Simulation summary

vdW-DF-cx predicts that Ni2VZn (space group P4/mmm, tetragonal) (using the VRu2Zn cell parameters) has a density of states within about 0.2 eV of the Fermi level of 1.136 states/eV per atom, a mean Fermi velocity of 2.394 10⁵ m/s, a spin polarisation near the Fermi level of 15.44 % and a largest spin moment on one atom of 0.983 μB.